When a free-standing ZrO2 slab (parent phase: polar orthorhombic Pca21, orientation: (111), cation layers: 5) (polar axis c, in-plane lattice relaxed, with areas as cut, bare) is calculated with LDA on r2SCAN+rVV10 geometries (remark: not checked against measurements), the total energy of the corresponding bulk phase relative to the bulk m-phase (P21/c) is 40.1 meV per cation and the ΔE_vac (P+ surface minus P− surface) is -1.44 eV.

We ran one-shot HSE06 on r2SCAN+rVV10 orbitals and geometries on a free-standing Hf0.5Zr0.5O2 slab (parent phase: polar orthorhombic Pca21, orientation: (101), cation layers: 8) (polar axis c, Hf and Zr in alternate planes, with 2 H2O taken up on each face per 37 Å² cell) (remark: not checked against measurements) and found that its total energy of the corresponding bulk phase relative to the bulk m-phase (P21/c) is 66.1 meV per cation.

We ran r2SCAN+rVV10 on a free-standing (110) film of 6 cation layers cut from tetragonal (P42/nmc) HfO2 (indexed on a 3.6 × 3.6 × 5.2 Å cell, with 1 H2O taken up on each face per 26 Å² cell) (remark: not checked against measurements) and found that its total energy of the corresponding bulk phase relative to the bulk m-phase (P21/c) is 127.8 meV per cation.